Computed values

compound & space group & system & theory & result \\
\hline
Fe2Al3Ga & C2 & on the lattice of Ru2Al3Ga & r2SCAN & mean NN distance 2.558 angstrom; Fe-site bond length averaged over the 10 nearest neighbours 2.640 angstrom \\
Mn$_{3}$FeB$_{3}$C & Pm, monoclinic & +2.4% biaxial strain in the (001) plane, other dimensions held & PBEsol & mean NN distance 1.951 angstrom; shortest B–X distance (X in the first shell) 1.749 angstrom; first-shell B bond distance (max.) 1.797 angstrom \\
TaNb$_{2}$W$_{3}$Al$_{2}$ & C2, monoclinic & on the lattice of TaMo2W3Al2 & r2SCAN & mean NN distance 2.567 angstrom; Nb-site bond length averaged over the 14 nearest neighbours 2.908 angstrom \\
Fe & Fm$\bar{3}$m, cubic & +3.6% shear strain between [001] and [110] & PBEsol & mean NN distance 2.376 angstrom; shortest Fe–X distance (X in the first shell) 2.376 angstrom; first-shell Fe bond distance (max.) 2.437 angstrom \\
Ti$_{2}$VNi$_{3}$ & R$\bar{3}$m, rhombohedral & on the lattice of Zr2VNi3 & r2SCAN & mean NN distance 2.569 angstrom; Ti-site bond length averaged over the 16 nearest neighbours 2.950 angstrom \\
Zr2IrPd3Si4 & P-4m2 & on the lattice of Zr2IrNi3Si4 & r2SCAN & mean NN distance 2.380 angstrom; average distance from the Pd site to the atoms in its nearest-neighbour shell 2.280 angstrom \\
Ba$_{6}$ZrO$_{8}$ & Fm$\bar{3}$m, cubic & +4.5% shear strain between [110] and [001] & HSE06 & mean NN distance 2.436 angstrom; shortest Zr–X distance (X in the first shell) 2.154 angstrom; first-shell Zr bond distance (max.) 2.155 angstrom \\
CoNiGe$_{2}$Si$_{2}$ & R3m, rhombohedral & +3% biaxial strain in the (0001) plane, other dimensions held & r2SCAN & mean NN distance 2.345 angstrom; shortest Si–X distance (X in the first shell) 2.266 angstrom; first-shell Si bond distance (max.) 2.431 angstrom \\
MnFe11Ir4 & Pm-3m & +1.6% biaxial strain in the (001) plane, other dimensions held & r2SCAN & mean NN distance 2.568 angstrom; shortest Ir–X distance (X in the first shell) 2.553 angstrom; first-shell Ir bond distance (max.) 2.596 angstrom \\
HfSiO$_{4}$ & Cmmm, orthorhombic & +2.4% biaxial strain in the (010) plane, other dimensions held & HSE06 & mean NN distance 1.882 angstrom; shortest Hf–X distance (X in the first shell) 2.068 angstrom; first-shell Hf bond distance (max.) 2.092 angstrom \\
HfZr$_{3}$P$_{4}$ & P$\bar{3}$m1, trigonal & +2.25% shear strain between [11-20] and [1-100] & r2SCAN & mean NN distance 2.603 angstrom; shortest P–X distance (X in the first shell) 2.562 angstrom; first-shell P bond distance (max.) 2.739 angstrom \\
Sn$_{5}$STe$_{4}$ & R$\bar{3}$m, rhombohedral & on the lattice of Ge5STe4 & r2SCAN & mean NN distance 2.908 angstrom; Sn-site bond length averaged over the 6 nearest neighbours 2.931 angstrom \\
V$_{3}$Te$_{4}$ & C2/m, monoclinic & +3% shear strain between [100] and [010] & PBEsol & mean NN distance 2.634 angstrom; shortest Te–X distance (X in the first shell) 2.597 angstrom; first-shell Te bond distance (max.) 2.873 angstrom \\
WO3 & R-3c & on the lattice of IrO3 & r2SCAN & mean NN distance 1.886 angstrom; W-site bond length averaged over the 6 nearest neighbours 1.886 angstrom \\
Ni$_{3}$AgSn$_{2}$Sb & Cm, monoclinic & +3% biaxial strain in the (100) plane, other dimensions held & r2SCAN & mean NN distance 2.575 angstrom; shortest Ni–X distance (X in the first shell) 2.540 angstrom; first-shell Ni bond distance (max.) 2.864 angstrom \\
Pb$_{2}$CGe & R3m, rhombohedral & +1.5% uniaxial strain along [0001], other dimensions held & r2SCAN & mean NN distance 2.437 angstrom; shortest Ge–X distance (X in the first shell) 2.677 angstrom; first-shell Ge bond distance (max.) 2.810 angstrom \\